First-principles data

CH3NHC adsorbate on CoSi2(111), Si-terminated by RPBE//rev-vdW-DF2 (remark: the same calculation in rev-vdW-DF2 missed its lab check) -> formation energy (against CH4(g), NH3(g) and H2(g)) 3.15 eV
antipolar orthorhombic (Pbca) HfO2 with Si on 12.5% of the cation sites, with the dopants clustered on neighbouring sites, stress-free, Hf28Si4O64 cell by DFT-r2SCAN (remark: not checked against measurements; the monoclinic phase is strongly distorted) -> energy relative to the monoclinic phase 109.6 meV per formula unit
CH3C(CH2)NH2 on the (111) surface of copper by detailed balance with unit sticking on rev-vdW-DF2 (remark: this method missed its lab check on binding energies) -> log10 of the desorption rate constant in s⁻¹ (200 °C) 8.1, log10 of the desorption rate constant in s⁻¹ (300 °C) 9.5, log10 of the desorption rate constant in s⁻¹ (400 °C) 10.5
gas-phase Hf(NH2)3 fragmentation yielding Hf(NH2)2 and NH2 by ωB97M-V//ωB97X-D3(BJ) (remark: not checked against measurements; the spin-orbit correction may lower a closed shell slightly too much) -> bond dissociation energy at 0 K 4.25 eV
gaseous MoCl(NH2)⁺, cation of: amidochloromolybdenum by ωB97M-V//ωB97X-D3(BJ) -> ground-state spin multiplicity 4
amorphous InGaZnO4 with a low mass density of 5.53 g cm⁻³, O atom (bonded to 1 Ga and 2 Zn; 2.83 Å from the defect) at an O vacancy holding one H (charge +1; as H on metal; the missing O was bonded to 1 Ga and 2 Zn; nearest metals Zn at 2.1 Å, Ga at 2.2 Å, Zn at 2.5 Å, Zn at 3.3 Å and Ga at 3.8 Å) by DFT-r2SCAN (remark: such values missed their lab check; a learned potential made the glass; includes a lasting rearrangement of the glass) -> quadrupole coupling C_Q of ¹⁷O 4.22 MHz, field-gradient asymmetry η 0.55
the gas-phase dissociation CoF2Cl⁻ → CoFCl⁻ + F by ωB97M-V//ωB97X-D3(BJ) (remark: not checked against measurements) -> dissociation energy at 0 K 4.70 eV
amorphous ternary oxide containing indium and gallium in a mole ratio of 1 to 1, O atom (bonded to 3 Ga; 3.09 Å from the defect) at an O vacancy (charge 0; the missing O was bonded to 2 In and 1 Ga; nearest metals Ga at 1.7 Å, In at 1.9 Å, In at 2.0 Å, Ga at 3.7 Å and In at 3.7 Å) by DFT-r2SCAN (remark: not checked against measurements; a learned potential made the glass; the structure isn't a minimum in HSE06; with the core hole its sign may differ) -> initial-state O 1s binding-energy shift (relative to its element's mean in the defect-free film) 0.12 eV, initial-state O 1s binding-energy shift (relative to the same atom without the defect) -0.04 eV
aqueous cleavage of the Si-O bond of Si(OH)2(O⁻)-OSiH3 (a cluster model of SiO2 in an alkali) by acid hydrolysis with H3O⁺, 3 further explicit waters, etchant at 1 mol/L, associative path by LC-ωPBE-D3(BJ)/SMD//B3LYP-D4 (remark: this method missed its lab check; in ωB97M-V/SMD it lies below a neighboring minimum, so is no barrier from that side) -> Gibbs energy of the second transition state relative to the separated reactants (2 H transfers, 25 °C) 3.3 kJ/mol, Gibbs energy of the third transition state relative to the separated reactants (Si-O breaks and H transfer, 25 °C) 2.4 kJ/mol
Ru(0001)-(2×2) with 0.25 ML of O in hcp sites, W atom (in Cl3OW; bonded to O and 3 Cl, and to O and Ru of the surface) of reacted WOCl4 (split into Cl3OW (on O and Ru) and Cl (on Ru)), coverage 0.99 per nm² by r2SCAN ΔSCF on r2SCAN+rVV10 geometries (remark: not checked against measurements; other products may be lower; less sure for a transition metal in a compound) -> core-level W 4f7/2 binding-energy shift (relative to W bonded to O and 4 Cl in gaseous WOCl4, after adding the adsorbate-free surface's work function) -4.91 eV, initial-state part of the W 4f7/2 shift (relative to W bonded to O and 4 Cl in gaseous WOCl4, after adding the adsorbate-free surface's work function) -1.57 eV, final-state (screening) part of the W 4f7/2 shift (relative to W bonded to O and 4 Cl in gaseous WOCl4, after adding the adsorbate-free surface's work function) -3.34 eV
aqueous half-reaction [SbOCl2(OH)3]²⁻ + 2 H⁺ + 2 e⁻ ⇌ [SbCl2(OH)3]²⁻ + H2O by ωB97M-V/C-PCM//B3LYP-D4 with no outer waters (remark: the same calculation in ωB97M-V/SMD missed its lab check) -> standard reduction potential vs SHE 1.09 V
a-Ga2O3, Ga atom (bonded to 5 O; 3.85 Å from the defect) at an O vacancy holding one H (charge +1; as H on metal; the missing O was bonded to 3 Ga; nearest metals Ga at 1.7 Å, Ga at 1.9 Å, Ga at 2.1 Å, Ga at 3.3 Å and Ga at 3.4 Å) by LAK on r2SCAN geometries (remark: such values missed their lab check; a learned potential made the glass) -> quadrupole coupling C_Q of ⁷¹Ga -26.0 MHz
sigma-9 (221)[1-10] symmetric tilt grain boundary in bcc Mo containing Cu, substituting on the most compressed Mo site, one solute atom per 0.89 nm² by DFT-r2SCAN (remark: this method missed its lab check) -> segregation energy from a substitutional site in bulk Mo (negative if bound) -1.52 eV
amorphous Al2O3 surface bearing 7.2 OH groups per nm², reaction [C2H3O2]* + Mo(C6H6)2 → [C2H3O2]Mo(C6H6)* + C6H6 at a full inhibitor layer of acetic acid (bound by AcOH + OH* → C2H3O2* + H2O; 5.4 per nm²), less one molecule per cell,, 1.11 nm² cell, gas at 10 Pa by transition-state theory on optB88-vdW//r2SCAN+rVV10 (remark: not checked against measurements; a lower path may exist; from a constrained structure, not a true saddle; one patch of a glass that a learned potential made; the constraint may raise the top; the reference layer relaxed to a lower form; the slab has a lower form; the true top may be higher; with estimated vibrations) -> Arrhenius activation energy of the reaction from the adsorbed state (250 °C) 2.33 eV, log10 of the rate constant of the reaction from the adsorbed state in s⁻¹ (250 °C) -10.8
Al3O3N (amorphous), one H2 molecule, at one cell's bottleneck, in a ring of 5 Al, 1 N and 4 O atoms, centred 1.59 Å from the nearest atom of the undisturbed glass, closest contact H to O 1.40 Å by transition-state theory on r2SCAN+rVV10 (remark: not checked against measurements; a learned potential made the glass; for the intact gas, which may also react with the glass; uncertain by an order of magnitude or more; a real film may be far more permeable) -> log10 of the permeability in mol/(m s Pa) (that cell's, dilute gas, 25 °C) -48.4, log10 of the permeability in mol/(m s Pa) (that cell's, dilute gas, 200 °C) -35.6, log10 of the permeability in mol/(m s Pa) (that cell's, dilute gas, 400 °C) -29.1
SrTiO3 with the perovskite structure, (110) film clamped to the lattice of SrMoO3, space group P1 by r2SCAN+rVV10 (remark: not checked against measurements; its symmetry isn't settled) -> strain energy relative to the stress-free cell 30.5 meV per formula unit, mean in-plane stress (positive if tensile) 4.9 GPa, imposed biaxial strain (positive if tensile) 1.63 %
polar Pca2₁ ZrO2 with cation-site fractions of 6.25% Sr and 6.25% Mo, stress-free, one quasi-random Zr28Sr2Mo2O64 cell, single domain, axis 1 the long one and 3 along the polarization as counted from fluorite by r2SCAN+rVV10 (remark: not checked against measurements; functionals disagree widely) -> piezoelectric constant e33 -2.82 C/m²
substitutional O at the Ru site 4.2 Å below the Ru/Si-terminated (110) surface of CsCl-type RuSi, O relaxes off the site by rev-vdW-DF2 (remark: this method missed its lab check on pure metals) -> substitution energy (O taken from gaseous H2O minus H2, Ru returned to solid Ru) 3.48 eV
clean TiN(100) slab, surface N atom (bonded to 5 Ti, and to Hf of the adsorbate; 0.1 Å above the adsorbate-free surface's top heavy atom) beside the adsorbed product of the step Hf(NMe2)4 → Hf(NMe2)3* + NMe2*, coverage 0.86 per nm² by PBEsol ΔSCF on r2SCAN+rVV10 geometries (remark: its lab check passed, but had no case like this; the program warned about the relaxation's electronic state; the product may have lower forms) -> core-level N 1s binding energy (from the Fermi level, calibrated to one measured line) 397.68 eV, core-level N 1s binding-energy shift (relative to the substrate's own line) 0.24 eV
Ti3AuH3 [Pm-3n], r2SCAN structure by DFT-PBEsol -> ballistic conductance per area (across the (001) plane) 0.493 ×10¹⁵ S/m², ballistic conductance per area (across the (110) plane) 0.488 ×10¹⁵ S/m², ballistic conductance per area (across the (111) plane) 0.515 ×10¹⁵ S/m²
gas-phase reaction e + Zn(O2CH)2 → Zn(O2CH)⁻ + O2CH (dissociative attachment, rearranged anion) by B2GP-PLYP-D3(BJ)//ωB97X-D3(BJ) (remark: not checked against measurements) -> thermochemical threshold energy at 0 K 2.67 eV
amorphous In-Ga-Zn-O (In:Ga:Zn = 10:1:1), O atom (bonded to 2 Ga and 1 Zn; 3.12 Å from the defect) at an O vacancy (charge +2; the missing O was bonded to 2 In, 1 Ga and 1 Zn; nearest metals Zn at 1.9 Å, In at 2.3 Å, In at 2.5 Å, Ga at 2.5 Å and Ga at 3.6 Å) by LAK on r2SCAN geometries (remark: such values missed their lab check; a learned potential made the glass) -> quadrupole coupling C_Q of ¹⁷O 4.24 MHz
hafnon (hafnium silicate), H_i–P_Si center, charge 0, Cs symmetry, local vibrational mode: the 4th highest of 6, mostly of atoms other than the defect's H and P, in a phonon gap by DFT-r2SCAN (remark: its lab check passed, but had no case like this) -> isotope shift of the harmonic wavenumber (¹⁸O in place of ¹⁶O at an O 1.63 Å from the defect's P) -21.3 cm-1
m-hafnium oxide, V_O–Sn_Hf center, charge +1, spin 1/2, on the O site with 3 Hf at a mean 2.08 Å, about C1 symmetry, nucleus: O with 2 Hf at 2.04 to 2.12 Å and 1 Sn at 2.07 Å, 2.07 Å from the atom with the most spin by r2SCAN on HSE06 geometries (remark: this charge is never the stable one; in a test radical the isotropic part was over 25% off the all-electron value) -> isotropic ¹⁷O hyperfine coupling a -67.8 MHz, axial ¹⁷O hyperfine coupling b (A∥ = a + 2b) -13.7 MHz
HCl(ad) → Cl(ad) + H(ad) on IrSi(011) (Si termination, b < a < c) by optB88-vdW//rev-vdW-DF2 (remark: the same calculation in rev-vdW-DF2 missed its lab check) -> activation barrier from the adsorbed reactant 0.11 eV, energy of the transition state relative to the gas-phase reactant -0.26 eV
AlHCl2(a) → AlHCl(a) + Cl(a) on the Co(0001) facet by harmonic transition-state theory on rev-vdW-DF2 (remark: this method missed its lab check on barriers; the path may not begin at the reactant's pose) -> log10 of the backward rate constant in s⁻¹ (300 °C, per site at unit coverages) 12.0, log10 of the reaction probability per collision from the gas (300 °C) 0.0
amorphous In-Ga-Zn-O (In:Ga:Zn = 5:1:3), In atom (bonded to 6 O at 2.07 to 2.26 Å), defect-free, quenched sample 2 by DFT-r2SCAN (remark: such values missed their lab check, which had only other elements; a learned potential made the glass) -> quadrupole coupling C_Q of ¹¹⁵In -211 MHz, field-gradient asymmetry η 0.43
Σ5 (210)[001] symmetric tilt grain boundary in bcc W by RPBE (remark: not checked against measurements) -> work of separation 4.53 J/m²
Al0.67Sc0.33N in the flat-layer P6_3/mmc-type hexagonal structure (planarity imposed), 16.7% of cation sites occupied by Ga, stress-free, one quasi-random Al24Sc16Ga8N48 cell by DFT (LDA) (remark: not checked against measurements) -> energy relative to the wurtzite phase 80.3 meV per formula unit
electron-induced heterolysis AlCl2(SH) → AlCl2⁺ + SH⁻ in the gas phase by r2SCAN-D4//ωB97X-D3(BJ) (remark: not checked against measurements) -> thermochemical threshold energy at 0 K 9.60 eV
fivefold site on the (01-12) surface of GaF3, reaction Ga* + 3 F* + 2 HI(g) → Ga vacancy + GaFI2(g) + 2 HF(g) at a top Ga atom (originally bonded to 5 F), 2.01 nm² cell by r2SCAN+rVV10 (remark: this method missed its lab check on which materials etch) -> overall reaction energy per atom removed 3.55 eV
wurtzite-phase ZnO(0001) hydroxylated to a coverage of 5.6 bridge-bonded OH per nm², reaction aniline → NHPh* + H* (by N-H scission), 1.08 nm² cell by optB88-vdW//r2SCAN+rVV10 (remark: not checked against measurements; the polar slab has an unscreened field) -> reaction energy (from the separated reactants to the adsorbed products) -1.19 eV